Calculated properties

We ran r2SCAN+rVV10 on SnMe(NMe2)3 adsorbed on bare Cu(111) (adsorbed as the whole molecule, 0.67 per square nanometre) (remark: at best metastable, as a reacted form is lower in r2SCAN+rVV10) and found that its deformation energy of the substrate is 0.42 eV, its E(adsorbate in adsorbed geometry) − E(relaxed free adsorbate) is 2.44 eV, its adsorbate-surface interaction energy E_int at the adsorbed geometry is -5.38 eV and its nonlocal correlation contribution to the adsorption energy (dispersion) is -1.11 eV.

When the reaction TiI3* → TiI2* + I* on N/Ti-terminated TiN(100) is calculated with rev-vdW-DF2 (remark: this method missed its lab check; the saddle has no imaginary mode on a rigid slab), the forward activation barrier from the adsorbed reactant is 0.61 eV.

When a Cl atom (bonded to B, and to Hf of the surface) of intact adsorbed BCl3 on a-HfO2 with OH coverage of 6.7 nm⁻² (adsorption density 0.84 nm⁻²) is calculated with r2SCAN ΔSCF on r2SCAN+rVV10 geometries (remark: not checked against measurements; one small patch, and a learned potential made the glass; a bond of the surface opens), the Cl 2p3/2 core-level shift with respect to B-bound Cl in gaseous BCl3 is -3.31 eV, the initial-state Cl 2p3/2 chemical shift referenced to B-bonded Cl in the free BCl3 molecule is -1.69 eV and the core-hole screening part of the Cl 2p3/2 CLS relative to Cl bonded to B in an isolated BCl3 molecule is -1.62 eV.

We ran HSE06 + transition-state theory with a kT/h prefactor on a 2Al+1Ga-backed N dangling-bond trap near SiO2 on polar-face Al0.25Ga0.75N (0.8 Å into the Al0.25Ga0.75N from interface 2, the N face, (000-1), of Al0.25Ga0.75N against SiO2, total charge 0, reaction: N• + H2 → N-H + H) (remark: one path at one site in one model; not checked against measurements) and found that its log10(k_rev/s⁻¹) with zero-point energy correction at 125 °C is 5.4 and its log10(k_rev/s⁻¹) with zero-point energy correction at 400 °C is 8.7.

When La2Al2I (P63/mmc, #194) (structure optimized with r2SCAN) is calculated with LAK (remark: without dispersion, so weakly bound layers or chains may lie too far apart), the mean Fermi velocity vF is 5.36 ×10⁵ m/s.

When thermal RhAl ALD (substrate: Al/Rh-terminated RhAl(110), dose order: [RhCl(CO)2]2, Al(CH3)3, H2) (doses: 10 Pa for 2 s then 100 Pa for 10 s then 100 Pa for 10 s, with 5 s purges) is calculated with a mean-field microkinetic model on r2SCAN+rVV10//rev-vdW-DF2 (worse than guessing on published processes) (remark: this model missed its lab check; growth from the precursor alone may be false; the model has no sink for the precursor's carbon, so any that stays limits growth; unlimited, CVD-like growth from an endless supply of gas; the amount may depend on the film's assumed reach), the net GPC (Al, 400 °C) is 95 atoms/nm² and the net GPC (Rh, 400 °C) is 84 atoms/nm².

We ran BEEF-vdW on rev-vdW-DF2 geometries on an ordered monolayer of the silanetriol C12H28O3Si (O-H* + R-Si(OH)3 → O-Si(OH)2R* + H2O, R = dodecyl) on α-cristobalite SiO2(101) with 4.9 single silanols per nm² (2.45 molecules per nm², 1 per cell) (remark: not checked against measurements; the silanes aren't cross-linked) and found that its energy of reaction per attached molecule starting from the unfunctionalised substrate and the gas (negative if downhill) is -1.37 eV.

We ran DFT (r2SCAN) on a hydrogen interstitial paired with a substitutional lanthanum impurity at the hafnium site in ordered Hf0.5Zr0.5O2 (Pc, #7) (polar orthorhombic phase, Hf and Zr in alternate (001) planes, charge 0, C1 symmetry, local vibrational mode: the highest of 2, mainly a stretch of O-H) and found that its deuterium isotopic shift Δν in the harmonic approximation (D substituted for the defect H) is -977.0 cm⁻¹, its ratio of harmonic wavenumbers before and after replacing the H atom in the defect with deuterium is 1.376 and its harmonic isotopic shift on replacing ¹⁶O with ¹⁸O at a site 0.97 Å from the defect's H is -11.0 cm⁻¹.

When SiH2I adsorbed on Mo(110) is calculated with optB88-vdW//rev-vdW-DF2 (remark: the same calculation in rev-vdW-DF2 missed its lab check; some starts fell apart, so it may be short-lived), the formation energy referenced to gas-phase SiH4, HI and H2 is -2.86 eV.

We ran DLPNO-CCSD(T)/CBS//B3LYP-D4 plus ωB97M-V/SMD solvation on the cleavage of the Ge–Si bond by aqueous HF2⁻ in the Ge(SiH3)(OH)2-SiH3 cluster model of SiGe (associative pathway, 3 additional explicit waters, etchant concentration 1 mol/L) (remark: this method missed its lab check; the change with temperature is unreliable; ωB97M-V's barriers for Ge and SiGe are far above those from measured etch rates) and found that its log10 k (Eyring, per bond, k in s⁻¹, 80 °C, 1 M etchant) is -10.6.

When gaseous MoCp(CO)2⁺ (triplet, cation of: dicarbonyl(cyclopentadienyl)molybdenum) is calculated with ωB97X-D3(BJ) (remark: a ground state's spin is unsure), the ZPVE is 2.767 eV.

We ran B3LYP-D4/C-PCM on the first intermediate in the aqueous cleavage of the Ga-O bond of [Ga(OH)3-OSi(OH)3]⁻ (a cluster model of a silicate of Ga) by HF2⁻ (3 further explicit waters, etchant at 1 mol/L, a path on which the metal first binds the new group; at this point: with the bond whole and a new group other than water on the metal) (remark: continuum solvation is poor at so high a charge) and found that its Ga-O bond distance (bond to the leaving group) is 1.841 Å, its Ga-F bond length (entering group) is 1.854 Å and its angle subtended at the central atom by the added group and the leaving group is 102 deg.

When gaseous Ga(OiPr)⁺ (doublet, cation of: isopropoxogallium) is calculated with ωB97X-D3(BJ), the ZPVE is 2.625 eV.

We ran HSE06 on r2SCAN+rVV10 geometries on MgO with the sodium chloride structure ((001)-oriented film, in-plane lattice constants fixed to those of VN, space group I4/mmm) (remark: not checked against measurements) and found that its calculated bandgap energy is 6.93 eV.

When a single H adatom on Ni(111) is calculated with r2SCAN+rVV10 (remark: not checked against measurements), the Eb of the adatom relative to the free atom (negative = bound) is -2.960 eV.

When wurtzite AlN with Be on 8.33% of the cation sites and Zr on 8.33% of the cation sites (stress-free, one quasi-random Al40Be4Zr4N48 cell) is calculated with r2SCAN+rVV10, the average Born effective charge of Al perpendicular to the c axis is 2.57 e, the average Born effective charge of Al along the c axis is 2.75 e, the average Born effective charge of Be perpendicular to the c axis is 1.83 e, the average Born effective charge of Be along the c axis is 1.94 e, the average Born effective charge of Zr perpendicular to the c axis is 3.84 e and the average Born effective charge of Zr along the c axis is 4.31 e.

When substitutional N at the O site in low-density amorphous InGaZnO4 (ρ = 4.75 g/cm³) (O site with d(O–Ga) = 1.82 Å and d(O–In) = 2.06, 2.11 Å in the defect-free cell, εF at CBM, μ = ½E(N2) and ½E(O2)) is calculated with hybrid DFT (HSE06) (remark: a learned potential made the glass; not checked against measurements, and a related check on crystals missed; one site in one model), the formation energy of the defect in the +1 charge state is 5.73 eV and the formation energy of the defect in the -1 charge state is 4.39 eV.

When acetic acid adsorbed on β-Si3N4(0001) with 6.0 OH and 6.0 NH per nm² (coverage 0.67 per nm², intact) is calculated with RPA@PBEsol//r2SCAN+rVV10 (remark: not checked against measurements; the surface is metastable, as it has a lower form), the adsorption energy E_ads (negative = exothermic) is -0.66 eV.

When the reaction SiCl4* → SiCl3* + Cl* on Si-terminated tetragonal MoSi2(112) precovered with 12.1 O per nm² (1.24 nm² cell) is calculated with harmonic transition-state theory on optB88-vdW//rev-vdW-DF2 (remark: the same calculation in rev-vdW-DF2 missed its lab check on clean surfaces' barriers; the surface itself rearranges; the layer rearranges into a lower form than its reference; the layer has a lower arrangement that the search missed; may include a further rebuilding of the surface), the log10 of the backward rate constant in site⁻¹ s⁻¹ at 300 °C and unit coverages is -2.9.

When CHCHCCH2O* dissociation to CHCHCCHO* + H* at the (10-15) surface of ruthenium is calculated with harmonic transition-state theory on optB88-vdW//rev-vdW-DF2 (remark: the same calculation in rev-vdW-DF2 missed its lab check on barriers), the log10 k_fwd (s⁻¹) at 200 °C is 8.8, the log10 k_fwd (s⁻¹) at 300 °C is 9.7, the log10 k_fwd (s⁻¹) at 400 °C is 10.3 and the log10 of the backward rate constant in site⁻¹ s⁻¹ at 300 °C and unit coverages is 5.2.

We ran TASK on r2SCAN+rVV10 geometries on a tetragonal P4mm PbTiO3(001) ferroelectric capacitor with Pt(001) electrodes under short-circuit boundary conditions (17 cation planes thick, ending in PbO, fcc Pt strained to fit the film, abrupt single-domain model, with Sr in place of all the outermost cations at its top interface) (remark: not checked against measurements; carriers spilled into the film in r2SCAN+rVV10, so barriers and fields reflect a pinned band edge, not the interface; such voltages were far off in lab checks, mostly with the wrong sign) and found that its V_built-in (top-electrode minus bottom-electrode electron barrier, zero electric displacement) is -0.56 V.

When the gas-phase dissociative electron attachment e⁻ + Si(allyl)Me3 → Si(allyl)Me2 + CH3⁻ is calculated with ωB97M-V//ωB97X-D3(BJ) (remark: not checked against measurements), the thermochemical reaction threshold ΔE(0 K) is 3.79 eV.

When the gas-phase fragmentation pathway [SeI]⁻ → [I]⁻ + Se is calculated with ωB97M-V//ωB97X-D3(BJ) (remark: not checked against measurements), the dissociation energy at 0 K is 1.38 eV.

When the reaction Hf(MeCp)2Me(OMe) → Hf(MeCp)2(OMe)* + Me* (Hf(MeCp)2Me(OMe) = methoxo(methyl)bis(methylcyclopentadienyl)hafnium) at a full inhibitor layer of trimethoxy(propyl)silane (bound by Si(nPr)(OMe)3 → SiC5H13O2* + CH2O* + ½ H2; 2.0 per nm²) on clean W(110) (lateral cell area 1.48 nm², under 10 Pa of gas) is calculated with transition-state theory on optB88-vdW//r2SCAN+rVV10 (remark: not checked against measurements; an unconfirmed saddle; the inhibitors move aside, over an unknown barrier; with estimated vibrations), the log10 of the forward rate constant from the adsorbed state (s⁻¹) at 250 °C is -8.9.